{"formula": "isolated Mo adatom on Cu(100)", "xc": "r2SCAN+rVV10", "d(ad–Cu), shortest, most stable site [angstrom]": 2.60, "height above the topmost atom of the clean surface at the most stable adsorption site [angstrom]": 1.88, "Bader charge at the most stable site [e]": 0.36, "absolute value of the Hirshfeld-projected spin moment on the adatom, most stable site [Bohr magnetons]": 4.02}